Computed values

Within r2SCAN, Zr3Ni2Cu in P4/mmm, #123 is found to have a ΔEf of -0.25 eV per atom. CrW3C2N2 in P-6m2, #187 was studied in vdW-DF-cx (remark: doubtful: it includes the strain energy of another functional's geometry), where its ΔEf equals -0.45 eV per atom.